Calculated properties

[MACE-MPA-0 (machine-learned potential)] L12 FeNi3 (Pm-3m) (remark: doubtful: the cell and its end members may not have kept one structure): alloy formation energy referenced to the Fm-3m phases of nickel and iron = -119.5 meV atom⁻¹
[DFT-r2SCAN] L10 FeNi (P4/mmm) (remark: doubtful: the cell and its end members may not have kept one structure): alloy formation energy referenced to the Fm-3m phases of nickel and iron = -477.5 meV atom⁻¹